First-principles data

compound  space group  functional  CBM effective mass [m₀]  experimental value
HfHgTl₂Se₄  C2/c, monoclinic  r2SCAN  0.58  -
CaFe2O4-type strontium indium oxide  -  r2SCAN  0.28  -
Zn₃GeP₂S₂  Pmc2₁, orthorhombic  r2SCAN  0.29  -
CdCu₂O₂  I4₁/amd, tetragonal  r2SCAN  0.84  -
Li6BAs3  R-3c  r²SCAN+D4  0.43  -
PbNaOCl  P4/nmm, tetragonal  r²SCAN+rVV10  0.53  -
zinc hexathiohypodiphosphate  C2/m, monoclinic  r²SCAN+D4  0.35  -
In₂TeSe₂  Cm, monoclinic  PBE  0.13  -
KBaSb  P63/mmc  r²SCAN+rVV10  0.34  -
KAlTe2  I-42d  r2SCAN  0.33  -
BeGeN₂  Pm, monoclinic  r2SCAN  0.31  -
YCsO₂  P6₃/mmc, hexagonal  r2SCAN  0.48  -
Th₂PON  Amm2, orthorhombic  r2SCAN  0.52  -
TlPbSeCl  P4/mmm  r²SCAN+rVV10  0.33  -
beta-gallium monosulfide  P6₃/mmc, hexagonal  r²SCAN+rVV10  0.53  -
CdAgTeI  R3m, rhombohedral  r²SCAN+rVV10  0.14  -
AuTlO₂  Cmcm, orthorhombic  r2SCAN  0.54  -
GaAg₂Se₂I  Cc, monoclinic  r²SCAN+rVV10  0.14  -
CdBa₂Si₂O₇  P-42₁m, tetragonal  r2SCAN  0.49  -
PtNa₂O₂  Immm, orthorhombic  r2SCAN  1.00  -
SnGeO₄  Cmmm, orthorhombic  r2SCAN  0.24  -
HgPtSeS  Cm  r2SCAN  0.40  -
zinc-blende cadmium monosulfide  -  r2SCAN  0.17  CdS (hexagonal, P63mc): electron mass 0.21 m_e
manganese germanium phosphide  I-42d, tetragonal  r²SCAN+rVV10  0.73  -
Ra2CdWO6  Fm-3m  r2SCAN  1.79  -
MgAgTlCl₆  P312, trigonal  r2SCAN  0.71  -
BeZn₂O₃  Cmc2₁, orthorhombic  r2SCAN  0.33  -
gallium monoselenide  P2/m, monoclinic  r²SCAN+rVV10  0.36  GaSe (phase not stated): electron mass 0.5 m_e (in the basal plane)
HgCaBr₄  C2/m, monoclinic  r²SCAN+rVV10  0.38  -
BeMg₅Sr₃N₆  Cmc2₁, orthorhombic  r²SCAN+rVV10  0.28  -
MoLi₆N₄  P4₂/nmc, tetragonal  r2SCAN  2.07  -
Li₂RbAsS₄  I-42m, tetragonal  r2SCAN  0.68  -